Computed values

ordered TlAgSe0.5S0.5 (P2_1/m), (2+2) SL
functional: HSE
average distance from Se to its 4 nearest neighbors: 2.790 angstrom
average distance from S to its 4 nearest neighbors: 2.677 angstrom

Ga2Se2Te (I41md)
functional: BEEF-vdW
lowest photon energy hν with α ≥ 10 μm⁻¹: 2.481 eV
reflectance (589 nm): 28.18 %
real refractive index (589 nm): 3.254
k (589 nm): 0.163
real refractive index (193 nm): 1.734
k (193 nm): 1.941

La2Rh4Si4ON (P4/mmm), (1+1) SL
functional: TM
remark: doubtful: it includes the strain energy of another functional's geometry
formation energy: -1.35 eV atom⁻¹

LiMgYAg (F-43m), (1+1) SL
functional: WC
mean density of states in a window of roughly ±0.4 eV centred on EF: 0.839 states/eV per atom